Relaxed structures from a DFT study of an O vacancy near the interface of HfO2 on GaAs(110)

They can include metastable forms and reference structures, such as a clean host or a free molecule. Learned potentials proposed many of the starting structures, and made any amorphous part.

A periodic cell (As48Ga48H4Hf39O77, charge -1, net moment 1 μB), relaxed in r2SCAN:
216
Lattice="11.3358 0 0 0 12.0234 0 -0.0142 0.5917 27.5038" pbc="T T T"
Ga 8.217 2.28 0.1
As 1.244 0.111 0.304
As 6.897 4.378 0.279
Ga 2.826 2.055 0.434
As 1.313 4.047 0.42
Ga 8.693 10.383 0.477
Ga 8.502 6.17 0.626
Ga 2.653 10.157 0.575
As 1.281 8.085 0.707
As 7.337 8.326 0.653
Ga 2.618 6.035 0.792
Ga 5.843 0.19 2.195
As 9.811 2.179 2.194
Ga 0.013 0.23 2.406
As 4.29 2.121 2.415
Ga 5.657 4.175 2.411
As 4.306 10.243 2.369
Ga 11.307 4.088 2.461
As 4.312 6.207 2.495
Ga 5.696 8.239 2.509
As 9.943 6.139 2.564
As 9.953 10.252 2.553
Ga 11.248 8.2 2.694
As 7.069 0.165 4.348
Ga 8.509 2.152 4.307
As 1.426 0.207 4.429
As 7.069 4.143 4.422
As 1.455 4.151 4.416
Ga 2.863 10.234 4.405
Ga 2.911 2.158 4.45
Ga 8.466 6.149 4.517
Ga 2.85 6.183 4.486
As 1.458 8.204 4.549
As 7.094 8.191 4.506
Ga 8.491 10.217 4.511
As 9.92 2.17 6.338
Ga 5.677 0.164 6.378
Ga 0.016 4.166 6.415
As 4.242 10.198 6.433
Ga 0.014 0.176 6.462
As 4.259 2.159 6.482
Ga 5.672 4.16 6.455
As 4.264 6.172 6.486
As 9.922 6.171 6.482
Ga 0.007 8.181 6.533
Ga 5.662 8.193 6.497
As 9.934 10.189 6.493
Ga 8.503 2.164 8.356
As 1.431 4.173 8.409
As 7.102 12.168 8.364
Ga 2.827 2.155 8.489
As 7.083 4.163 8.455
Ga 2.845 6.177 8.5
Ga 8.502 6.171 8.497
As 1.422 8.167 8.517
As 7.083 8.185 8.495
Ga 2.819 10.187 8.455
Ga 8.532 10.17 8.519
As 1.394 12.186 8.501
As 9.942 2.182 10.341
Ga 5.651 12.164 10.341
Ga 0.03 4.182 10.408
As 4.228 2.143 10.493
Ga 5.629 4.161 10.458
As 4.253 6.178 10.509
As 9.913 6.166 10.495
Ga 5.648 8.206 10.498
As 9.957 10.134 10.53
As 4.192 10.189 10.466
Ga 0.046 8.138 10.565
Ga 11.321 12.181 10.553
Ga 8.42 2.219 12.236
As 7.252 12.113 12.194
As 1.474 4.151 12.381
As 7.029 4.193 12.46
Ga 8.432 6.209 12.476
As 7.01 8.197 12.52
Ga 2.687 10.157 12.463
Ga 2.871 2.117 12.58
Ga 2.901 6.164 12.588
As 1.393 8.1 12.613
Ga 8.609 10.077 12.604
As 1.346 12.208 12.633
Ga 5.647 12.068 13.917
As 9.915 2.194 14.178
Ga 11.236 4.318 14.214
As 4.096 10.216 14.398
Ga 5.652 4.134 14.519
As 9.789 6.244 14.501
Ga 5.549 8.211 14.531
As 4.316 2.029 14.563
Ga 11.108 12.135 14.643
As 4.186 6.124 14.73
As 10.032 9.972 14.684
Ga 0.347 8.019 14.96
H 8.879 2.262 15.279
O 6.46 11.653 15.591
O 1.02 4.412 15.667
H 6.46 8.408 15.782
O 7 4.133 15.957
O 0.088 0.761 16.516
Hf 1.646 5.937 16.63
Hf 4.341 11.901 16.583
Hf 8.324 5.616 16.694
O 8.587 7.956 17.201
O 9.098 3.848 17.266
Hf 10.097 9.196 17.347
O 5.854 1.24 17.43
O 6.517 6.305 17.439
Hf 7.179 11.668 17.389
O 3.094 1.165 17.482
O 2.708 10.737 17.466
Hf 10.443 2.376 17.598
Hf 6.958 2.891 17.62
O 3.248 7.449 17.637
O 8.544 1.361 17.729
O 2.955 4.841 17.679
O 5.355 10.538 17.786
O 8.954 10.773 17.785
O 5.135 3.782 17.921
O 0.301 5.676 18.006
Hf 4.649 5.956 18.036
Hf 1.288 12.199 18.059
O 1.12 2.48 18.22
Hf 3.27 2.971 18.401
Hf 3.672 9.27 18.459
O 8.743 5.982 18.706
O 0.029 10.493 18.691
Hf 7.42 7.583 18.908
O 10.63 7.995 19.019
O 10.819 1.003 19.13
O 5.278 7.782 19.244
O 7.232 11.841 19.505
Hf 10.577 5.988 19.593
Hf 9.312 11.787 19.596
O 7.192 3.266 19.667
O 10.459 3.538 19.657
O 2.132 9.088 19.849
O 7.678 9.307 19.845
O 1.941 0.687 19.987
O 2.296 3.761 20.048
O 4.906 5.257 20.009
O 4.378 2.131 20.064
O 4.187 10.368 20.211
Hf 0.143 9.202 20.349
Hf 0.738 2.445 20.416
Hf 6.264 10.494 20.626
O 7.258 6.845 20.823
Hf 8.816 3.454 20.919
O 8.938 1.306 20.972
Hf 5.555 3.475 20.963
O 0.678 6.4 21.035
O 10.103 10.659 21.081
O 9.422 5.347 21.207
Hf 3.487 0.595 21.252
Hf 5.271 6.834 21.262
O 3.293 7.094 21.449
Hf 2.284 5.185 21.543
O 5.413 12.101 21.627
O 10.048 8.078 21.666
Hf 3.117 9.182 21.728
O 5.293 8.856 21.884
O 0.177 1.307 22.072
O 0.908 3.723 22.103
O 7.239 4.361 22.118
O 1.133 8.95 22.22
O 4.119 4.283 22.25
O 7.527 10.864 22.334
O 2.894 1.881 22.592
Hf 8.192 6.291 22.571
O 3.05 11.07 22.579
O 5.949 2.328 22.7
Hf 9.198 9.607 22.731
O 9.348 3.025 22.849
Hf 9.686 0.919 22.854
Hf 0.211 7.268 23.041
O 5.879 6.524 23.181
O 7.748 8.289 23.337
O 1.796 5.913 23.37
Hf 6.272 12.281 23.402
O 10.005 6.076 23.608
Hf 0.956 2.442 23.733
O 10.037 11.166 23.796
Hf 5.809 8.669 23.916
O 3.538 8.833 23.94
O 7.928 1.157 24.034
Hf 4.235 3.056 23.958
Hf 7.612 3.201 23.992
O 10.259 8.62 24.169
O 5.549 10.619 24.318
O 4.601 0.971 24.486
O 7.826 5.345 24.476
O 10.726 1.469 24.605
Hf 3.422 11.401 24.563
O 1.729 12.46 24.675
O 2.434 3.234 24.832
O 4.019 5.058 24.791
O 0.192 4.241 24.877
O 5.936 3.547 25.006
Hf 5.833 5.697 25.193
O 0.885 7.293 25.153
Hf 2.041 5.272 25.277
O 0.962 9.893 25.323
Hf 9.826 5.105 25.368
Hf 11.31 11.691 25.396
O 5.692 7.635 25.565
Hf 2.551 8.553 25.66
O 8.826 3.389 25.777
Hf 10.731 8.591 26.072
O 3.419 10.326 26.313
O 3.11 6.785 26.418
O 9.74 6.799 26.56
O 10.009 10.445 26.592
H 3.872 2.622 26.787
H 6.414 8.887 26.967
As 7.036 0.714 27.491

A periodic cell (As48Ga48H4Hf39O77, charge +1, net moment 1 μB), relaxed in r2SCAN:
216
Lattice="11.3358 0 0 0 12.0234 0 -0.0142 0.5917 27.5038" pbc="T T T"
Ga 8.218 2.288 0.115
As 1.256 0.121 0.308
As 6.905 4.389 0.294
Ga 2.837 2.065 0.431
As 1.323 4.056 0.42
Ga 8.697 10.395 0.487
Ga 8.507 6.185 0.631
Ga 2.663 10.167 0.581
As 1.289 8.095 0.709
As 7.344 8.339 0.66
Ga 2.624 6.044 0.798
Ga 5.849 0.196 2.195
As 9.822 2.186 2.197
Ga 0.022 0.238 2.407
As 4.301 2.127 2.413
Ga 5.661 4.183 2.418
As 4.317 10.248 2.373
Ga 11.314 4.096 2.454
As 4.322 6.216 2.498
Ga 5.705 8.247 2.51
As 9.955 6.147 2.564
As 9.966 10.261 2.559
Ga 11.255 8.209 2.694
As 7.083 0.171 4.349
Ga 8.519 2.158 4.303
As 1.439 0.212 4.43
Ga 2.923 2.162 4.443
As 7.083 4.149 4.425
As 1.47 4.154 4.407
Ga 2.873 10.24 4.401
Ga 2.86 6.188 4.48
Ga 8.476 6.154 4.51
As 1.472 8.209 4.547
As 7.11 8.197 4.507
Ga 8.501 10.224 4.508
As 9.935 2.174 6.336
Ga 5.691 0.168 6.368
Ga 0.035 4.166 6.395
Ga 5.684 4.162 6.447
As 4.258 10.202 6.43
Ga 0.029 0.183 6.455
As 4.276 2.161 6.477
As 4.284 6.176 6.479
As 9.943 6.171 6.474
Ga 0.018 8.186 6.518
Ga 5.675 8.198 6.484
As 9.953 10.195 6.494
Ga 8.519 2.168 8.343
As 1.46 4.171 8.389
Ga 2.841 10.196 8.442
As 7.12 12.172 8.362
Ga 2.856 2.153 8.478
As 7.098 4.165 8.452
Ga 2.869 6.175 8.481
Ga 8.511 6.172 8.467
As 1.452 8.169 8.5
As 7.102 8.189 8.487
Ga 8.543 10.177 8.501
As 1.416 12.191 8.501
As 9.959 2.184 10.334
Ga 5.683 12.158 10.335
Ga 0.054 4.173 10.366
Ga 5.657 4.163 10.449
As 4.265 2.137 10.491
As 4.279 6.181 10.499
As 9.931 6.153 10.472
Ga 0.041 8.125 10.502
Ga 5.672 8.206 10.478
As 9.992 10.14 10.524
As 4.217 10.189 10.462
Ga 0.013 12.196 10.544
Ga 8.456 2.237 12.233
As 7.272 12.134 12.219
As 1.508 4.138 12.328
Ga 8.439 6.198 12.418
As 7.038 4.188 12.477
As 1.472 8.097 12.518
As 7.022 8.18 12.527
Ga 8.572 10.069 12.516
Ga 2.743 10.196 12.463
Ga 2.918 2.115 12.572
Ga 2.954 6.113 12.577
As 1.373 12.217 12.631
Ga 5.672 12.075 13.944
As 9.951 2.236 14.177
Ga 11.322 4.312 14.176
As 4.126 10.211 14.402
Ga 5.659 4.127 14.542
As 9.798 6.195 14.485
Ga 0.04 8.117 14.493
Ga 5.567 8.21 14.545
As 4.327 2.028 14.573
Ga 11.171 12.207 14.64
As 4.199 6.134 14.721
As 9.935 10.102 14.71
H 8.942 2.32 15.303
O 1.144 4.532 15.568
O 6.5 11.652 15.598
H 6.484 8.399 15.789
O 7.005 4.132 15.97
O 0.076 0.74 16.523
Hf 4.322 11.898 16.591
Hf 8.318 5.61 16.728
Hf 1.716 5.961 16.676
O 8.57 7.997 17.215
O 9.081 3.831 17.286
Hf 10.062 9.24 17.341
O 5.831 1.225 17.438
O 6.513 6.297 17.44
Hf 7.146 11.645 17.418
O 3.071 1.157 17.479
O 2.713 10.726 17.456
Hf 10.415 2.347 17.648
Hf 6.938 2.879 17.64
O 3.222 7.439 17.605
O 2.931 4.84 17.717
O 8.518 1.336 17.767
O 5.343 10.525 17.77
O 5.109 3.779 17.902
O 0.261 5.731 17.933
O 8.931 10.741 17.864
Hf 4.657 5.944 18.064
Hf 1.277 12.175 18.074
O 1.091 2.472 18.222
Hf 3.258 2.944 18.424
Hf 3.672 9.261 18.47
O 0.102 10.424 18.591
O 8.725 5.993 18.704
Hf 7.387 7.594 18.933
O 10.59 8.007 18.995
O 10.796 0.959 19.151
O 5.25 7.765 19.228
O 7.165 11.858 19.527
Hf 10.572 5.997 19.578
O 7.182 3.269 19.67
O 10.442 3.527 19.656
Hf 9.222 11.84 19.672
O 2.138 9.071 19.842
O 7.636 9.321 19.844
O 1.933 0.69 19.988
O 4.926 5.25 20.004
O 4.372 2.13 20.062
O 2.281 3.751 20.054
O 4.182 10.366 20.213
Hf 0.144 9.195 20.33
Hf 0.724 2.44 20.437
Hf 6.239 10.492 20.676
O 7.237 6.859 20.83
Hf 8.803 3.489 20.945
O 8.901 1.332 21.015
Hf 5.552 3.466 20.982
O 0.675 6.412 20.997
O 10.109 10.649 21.035
O 9.416 5.376 21.192
Hf 3.47 0.602 21.274
Hf 5.253 6.804 21.305
O 3.283 7.092 21.442
Hf 2.263 5.187 21.547
O 10.046 8.087 21.659
Hf 3.111 9.181 21.739
O 5.392 12.109 21.658
O 5.289 8.843 21.887
O 0.155 1.321 22.089
O 0.885 3.733 22.104
O 7.228 4.386 22.12
O 4.121 4.315 22.242
O 1.125 8.954 22.202
O 7.54 10.894 22.336
O 2.884 1.907 22.59
Hf 8.186 6.318 22.586
O 3.032 11.073 22.585
O 5.942 2.346 22.712
Hf 9.207 9.621 22.729
Hf 9.671 0.951 22.907
O 9.34 3.063 22.87
Hf 0.204 7.283 23.047
O 5.88 6.536 23.206
O 7.747 8.312 23.33
O 1.777 5.92 23.363
Hf 6.263 12.303 23.428
O 9.998 6.088 23.605
Hf 0.945 2.464 23.752
O 10.043 11.183 23.792
Hf 5.801 8.679 23.93
O 3.537 8.827 23.935
Hf 4.229 3.08 23.969
Hf 7.607 3.23 24.021
O 7.917 1.184 24.063
O 10.265 8.635 24.166
O 5.538 10.632 24.312
O 4.589 0.991 24.492
O 7.818 5.371 24.489
O 10.717 1.49 24.631
Hf 3.407 11.42 24.571
O 1.722 12.489 24.675
O 2.429 3.256 24.836
O 4.014 5.08 24.786
O 0.187 4.257 24.881
O 5.925 3.565 25.021
Hf 5.824 5.713 25.227
O 0.89 7.309 25.15
Hf 2.037 5.293 25.282
O 0.97 9.912 25.321
Hf 9.823 5.124 25.376
Hf 11.314 11.703 25.411
O 5.69 7.655 25.581
Hf 2.558 8.566 25.667
O 8.821 3.41 25.787
Hf 10.736 8.606 26.078
O 3.426 10.339 26.312
O 3.116 6.796 26.42
O 9.745 6.819 26.562
O 10.015 10.457 26.596
H 3.881 2.634 26.782
H 6.421 8.906 26.975
As 7.041 0.722 27.494

A periodic cell (As48Ga48H4Hf39O77, charge +2), relaxed in r2SCAN:
216
Lattice="11.3358 0 0 0 12.0234 0 -0.0142 0.5917 27.5038" pbc="T T T"
Ga 8.216 2.28 0.123
As 1.257 0.119 0.31
As 6.907 4.383 0.302
Ga 2.836 2.063 0.429
As 1.319 4.052 0.419
Ga 8.692 10.396 0.49
Ga 8.502 6.184 0.634
Ga 2.664 10.166 0.585
As 1.295 8.092 0.712
As 7.344 8.338 0.661
Ga 2.623 6.037 0.802
Ga 5.846 0.192 2.188
As 9.822 2.18 2.196
Ga 0.02 0.234 2.406
As 4.3 2.123 2.41
Ga 5.658 4.176 2.419
As 4.319 10.245 2.372
Ga 11.309 4.092 2.45
As 4.324 6.211 2.496
Ga 5.704 8.242 2.507
As 9.953 6.144 2.563
As 9.963 10.259 2.558
Ga 11.247 8.205 2.685
As 7.082 0.167 4.341
Ga 8.516 2.151 4.295
As 1.44 0.206 4.425
Ga 2.919 2.156 4.434
As 1.469 4.148 4.399
As 7.083 4.141 4.422
Ga 2.871 10.235 4.39
Ga 8.472 6.148 4.502
Ga 2.857 6.181 4.469
As 1.474 8.203 4.527
As 7.11 8.191 4.503
Ga 8.496 10.22 4.501
As 9.938 2.166 6.326
Ga 0.029 0.176 6.444
Ga 5.688 0.163 6.353
Ga 0.034 4.158 6.381
Ga 5.681 4.153 6.435
As 4.26 10.196 6.416
As 4.274 2.154 6.468
As 4.285 6.167 6.466
As 9.944 6.163 6.463
Ga 0.013 8.178 6.482
Ga 5.672 8.191 6.474
As 9.953 10.188 6.485
Ga 8.519 2.159 8.324
As 7.122 12.165 8.347
As 1.459 4.159 8.379
As 7.101 4.153 8.439
Ga 8.506 6.16 8.445
As 1.464 8.162 8.447
Ga 2.846 10.193 8.42
Ga 2.858 2.144 8.466
Ga 2.87 6.159 8.458
As 7.103 8.178 8.478
Ga 8.536 10.169 8.48
As 1.417 12.183 8.494
As 9.95 2.174 10.324
Ga 0.05 4.155 10.348
Ga 5.688 12.151 10.312
Ga 5.671 4.151 10.435
Ga 0.032 8.117 10.407
As 4.232 10.18 10.438
As 4.275 2.128 10.479
As 9.932 6.14 10.451
As 4.289 6.165 10.474
Ga 5.678 8.191 10.466
As 9.987 10.133 10.513
Ga 0.009 12.193 10.527
Ga 8.456 2.228 12.226
As 7.252 12.134 12.223
As 1.513 4.105 12.308
Ga 8.444 6.177 12.396
As 1.535 8.087 12.385
Ga 2.764 10.22 12.424
As 7.036 4.176 12.486
Ga 2.971 6.053 12.539
As 7.009 8.147 12.541
Ga 8.515 10.061 12.466
Ga 2.943 2.1 12.559
As 1.376 12.217 12.613
Ga 11.143 8.167 13.996
Ga 5.665 12.06 13.96
As 9.946 2.214 14.166
Ga 0.024 4.25 14.173
As 4.104 10.195 14.39
As 9.861 6.172 14.484
As 4.319 2.014 14.581
Ga 5.657 4.108 14.557
Ga 5.533 8.195 14.554
Ga 11.211 12.213 14.637
As 4.162 6.112 14.703
As 9.973 10.095 14.753
H 8.962 2.307 15.312
O 1.13 4.404 15.616
O 6.482 11.626 15.614
H 6.445 8.365 15.802
O 7.007 4.136 15.975
O 0.075 0.729 16.521
Hf 4.297 11.864 16.588
Hf 8.324 5.629 16.739
Hf 1.777 5.854 16.665
O 8.545 7.965 17.207
O 9.12 3.849 17.253
O 5.813 1.237 17.432
Hf 9.997 9.257 17.412
Hf 7.107 11.661 17.447
O 3.056 1.123 17.482
O 6.504 6.273 17.454
O 2.694 10.691 17.453
Hf 10.418 2.342 17.644
Hf 6.935 2.884 17.646
O 3.207 7.402 17.589
O 8.501 1.352 17.776
O 2.928 4.791 17.759
O 5.318 10.525 17.782
O 5.1 3.768 17.915
O 0.25 5.87 17.859
O 8.905 10.768 17.875
Hf 4.661 5.923 18.097
Hf 1.261 12.151 18.084
O 1.087 2.459 18.23
Hf 3.271 2.887 18.454
Hf 3.652 9.231 18.484
O 0.098 10.395 18.585
O 8.713 5.971 18.712
Hf 7.366 7.575 18.954
O 10.515 8.014 19.038
O 10.78 0.948 19.152
O 5.232 7.745 19.229
O 7.138 11.867 19.549
O 10.449 3.55 19.647
Hf 10.578 5.979 19.559
O 7.189 3.276 19.674
Hf 9.19 11.867 19.711
O 2.123 9.05 19.846
O 7.608 9.325 19.81
O 1.932 0.685 19.988
O 4.942 5.239 20.016
O 4.385 2.107 20.074
O 2.287 3.725 20.068
O 4.171 10.34 20.221
Hf 0.717 2.433 20.445
Hf 0.128 9.182 20.355
Hf 6.223 10.478 20.695
O 7.225 6.866 20.849
O 8.896 1.351 21.032
Hf 5.561 3.453 20.997
Hf 8.806 3.514 20.959
O 0.67 6.407 20.973
O 10.096 10.647 21.035
O 9.415 5.4 21.19
Hf 3.457 0.594 21.295
Hf 5.244 6.777 21.342
O 3.277 7.082 21.444
Hf 2.25 5.18 21.552
O 10.043 8.095 21.689
O 5.375 12.093 21.674
Hf 3.108 9.169 21.751
O 5.287 8.826 21.897
O 0.151 1.318 22.095
O 0.868 3.733 22.104
O 7.228 4.391 22.125
O 4.128 4.324 22.242
O 1.121 8.945 22.211
O 7.536 10.891 22.335
O 2.878 1.915 22.593
Hf 8.187 6.328 22.606
O 3.019 11.064 22.594
O 5.941 2.343 22.718
Hf 9.204 9.626 22.754
Hf 9.671 0.96 22.93
O 9.341 3.076 22.88
Hf 0.197 7.284 23.069
O 5.884 6.532 23.23
O 7.744 8.316 23.348
O 1.769 5.916 23.363
Hf 6.258 12.302 23.44
O 9.996 6.084 23.616
Hf 0.941 2.469 23.761
O 10.04 11.188 23.803
Hf 5.793 8.676 23.948
O 3.535 8.815 23.938
Hf 4.228 3.084 23.977
Hf 7.609 3.233 24.037
O 7.913 1.187 24.07
O 10.266 8.636 24.185
O 5.533 10.63 24.319
O 4.583 0.992 24.494
O 7.817 5.373 24.503
O 10.716 1.494 24.642
Hf 3.4 11.421 24.582
O 1.72 12.495 24.68
O 2.428 3.258 24.839
O 4.013 5.08 24.79
O 0.186 4.256 24.884
O 5.923 3.563 25.028
O 0.89 7.307 25.156
Hf 2.036 5.294 25.289
Hf 5.821 5.71 25.252
O 0.974 9.915 25.327
Hf 9.823 5.121 25.39
Hf 11.318 11.702 25.425
O 5.681 7.654 25.597
Hf 2.559 8.563 25.677
O 8.821 3.406 25.794
Hf 10.737 8.606 26.097
O 3.429 10.337 26.317
O 3.115 6.792 26.425
O 9.746 6.818 26.571
O 10.018 10.457 26.606
H 3.88 2.634 26.779
H 6.418 8.91 26.978
As 7.037 0.719 27.489

A periodic cell (As48Ga48H4Hf39O77, charge +2), relaxed in r2SCAN:
216
Lattice="11.3358 0 0 0 12.0234 0 -0.0142 0.5917 27.5038" pbc="T T T"
Ga 8.206 2.279 0.083
As 1.254 0.111 0.31
As 6.902 4.38 0.288
Ga 2.836 2.044 0.427
As 1.34 4.04 0.43
Ga 8.7 10.375 0.47
Ga 8.511 6.167 0.62
Ga 2.658 10.15 0.571
As 1.287 8.085 0.715
As 7.344 8.321 0.655
Ga 2.626 6.035 0.79
Ga 5.852 0.181 2.185
As 9.818 2.178 2.189
Ga 0.023 0.225 2.404
As 4.303 2.121 2.416
Ga 11.316 4.081 2.441
Ga 5.664 4.172 2.401
As 4.315 10.242 2.37
As 4.324 6.214 2.498
Ga 5.711 8.237 2.501
As 9.957 6.138 2.562
As 9.963 10.253 2.556
Ga 11.259 8.195 2.69
As 7.082 0.172 4.344
Ga 8.525 2.149 4.289
As 1.436 0.211 4.435
Ga 2.924 2.154 4.435
As 1.467 4.155 4.404
As 7.08 4.152 4.422
Ga 2.879 10.229 4.394
Ga 8.483 6.147 4.499
Ga 2.864 6.18 4.471
As 7.109 8.198 4.507
Ga 8.508 10.213 4.505
As 1.468 8.211 4.559
As 9.929 2.183 6.334
Ga 5.696 0.16 6.363
Ga 0.039 4.164 6.389
Ga 5.689 4.156 6.44
As 4.254 10.207 6.433
Ga 0.034 0.176 6.459
As 4.273 2.167 6.474
As 4.278 6.187 6.484
As 9.939 6.179 6.475
Ga 0.026 8.179 6.532
Ga 5.683 8.194 6.483
As 9.946 10.202 6.501
Ga 8.521 2.166 8.346
As 1.456 4.185 8.388
As 7.11 12.184 8.361
Ga 2.861 2.15 8.48
As 7.089 4.182 8.455
Ga 2.874 6.176 8.492
Ga 8.515 6.175 8.467
As 1.433 8.185 8.537
As 7.096 8.204 8.494
Ga 2.847 10.186 8.453
Ga 8.551 10.176 8.517
As 1.411 12.201 8.509
As 9.96 2.2 10.33
Ga 5.683 12.154 10.35
Ga 0.059 4.182 10.372
As 4.254 2.152 10.492
Ga 5.649 4.165 10.455
As 4.261 6.207 10.52
As 9.918 6.171 10.477
Ga 5.674 8.21 10.491
As 4.2 10.202 10.481
As 9.981 10.164 10.54
Ga 0.042 8.124 10.563
Ga 0.026 12.198 10.568
Ga 8.461 2.244 12.239
As 7.281 12.144 12.209
As 1.493 4.166 12.335
Ga 8.438 6.202 12.435
As 7.036 4.204 12.461
As 7.024 8.206 12.528
Ga 2.716 10.174 12.492
Ga 2.91 2.129 12.587
Ga 2.928 6.15 12.608
As 1.393 8.123 12.62
Ga 8.602 10.068 12.573
As 1.369 12.232 12.654
Ga 5.676 12.064 13.938
As 9.951 2.275 14.177
Ga 11.286 4.386 14.179
As 4.135 10.22 14.398
Ga 5.669 4.144 14.536
As 9.767 6.268 14.475
Ga 5.577 8.211 14.547
As 4.348 2.043 14.552
As 4.215 6.15 14.718
As 9.922 10.116 14.692
Ga 11.128 12.22 14.657
Ga 0.155 8.108 14.791
H 8.926 2.344 15.287
O 1.143 4.647 15.528
O 6.492 11.662 15.59
H 6.499 8.429 15.78
O 7.002 4.136 15.954
O 0.07 0.753 16.515
Hf 4.337 11.91 16.608
Hf 8.315 5.62 16.721
Hf 1.676 6.03 16.713
O 8.583 7.997 17.211
O 9.067 3.838 17.285
Hf 10.101 9.215 17.323
O 5.836 1.224 17.437
O 6.512 6.309 17.428
Hf 7.177 11.651 17.404
O 3.071 1.18 17.458
O 2.723 10.743 17.46
Hf 6.934 2.884 17.631
O 3.227 7.451 17.611
O 8.518 1.34 17.736
Hf 10.404 2.36 17.659
O 2.928 4.86 17.703
O 5.355 10.529 17.771
O 8.95 10.734 17.847
O 5.107 3.785 17.889
O 0.251 5.664 17.967
Hf 4.654 5.948 18.055
Hf 1.278 12.189 18.065
O 1.088 2.476 18.216
Hf 3.244 2.968 18.412
Hf 3.679 9.272 18.468
O 0.099 10.434 18.602
O 8.724 6.001 18.702
Hf 7.395 7.602 18.926
O 10.616 7.999 18.985
O 10.798 0.957 19.144
O 5.257 7.774 19.229
O 7.187 11.85 19.509
Hf 10.561 5.999 19.592
O 7.177 3.261 19.663
O 10.432 3.507 19.655
Hf 9.249 11.806 19.657
O 2.145 9.072 19.841
O 7.659 9.32 19.856
O 1.934 0.691 19.98
O 2.272 3.757 20.049
O 4.918 5.252 19.999
O 4.363 2.136 20.053
O 4.183 10.375 20.211
Hf 0.153 9.192 20.326
Hf 0.724 2.436 20.436
Hf 6.246 10.497 20.659
O 7.241 6.854 20.822
Hf 8.796 3.465 20.937
O 8.908 1.313 21.004
Hf 5.545 3.466 20.972
O 0.675 6.409 21.006
O 10.12 10.64 21.045
O 9.414 5.354 21.191
Hf 3.476 0.598 21.261
Hf 5.256 6.814 21.287
O 3.285 7.09 21.444
Hf 2.267 5.184 21.544
O 10.046 8.074 21.648
O 5.402 12.113 21.642
Hf 3.113 9.181 21.735
O 5.289 8.847 21.881
O 0.157 1.312 22.087
O 0.891 3.725 22.107
O 7.225 4.376 22.113
O 4.115 4.301 22.24
O 1.126 8.951 22.203
O 7.54 10.886 22.331
O 2.885 1.893 22.59
Hf 8.186 6.305 22.573
O 3.042 11.072 22.582
O 5.943 2.341 22.71
Hf 9.204 9.61 22.718
Hf 9.669 0.941 22.895
O 9.334 3.048 22.866
Hf 0.204 7.274 23.035
O 5.877 6.531 23.194
O 7.748 8.301 23.324
O 1.778 5.915 23.363
Hf 6.266 12.295 23.417
O 9.998 6.079 23.598
Hf 0.949 2.45 23.747
O 10.042 11.171 23.789
Hf 5.808 8.677 23.919
O 3.537 8.826 23.932
Hf 4.226 3.07 23.961
Hf 7.594 3.219 24.002
O 7.915 1.174 24.061
O 10.259 8.623 24.16
O 5.541 10.627 24.312
O 4.593 0.984 24.491
O 7.816 5.357 24.478
O 10.718 1.479 24.627
Hf 3.416 11.414 24.566
O 1.722 12.471 24.68
O 2.431 3.242 24.843
O 4.008 5.075 24.777
O 0.187 4.249 24.887
O 5.92 3.561 25.02
Hf 5.819 5.711 25.199
O 0.887 7.298 25.153
Hf 2.034 5.283 25.273
O 0.964 9.894 25.328
Hf 9.817 5.112 25.36
Hf 11.308 11.691 25.396
O 5.69 7.651 25.572
Hf 2.559 8.556 25.652
O 8.815 3.399 25.786
Hf 10.735 8.591 26.063
O 3.419 10.329 26.313
O 3.112 6.79 26.423
O 9.743 6.798 26.562
O 10.01 10.444 26.597
H 3.894 2.605 26.795
H 6.418 8.867 26.972
As 7.04 0.708 27.494
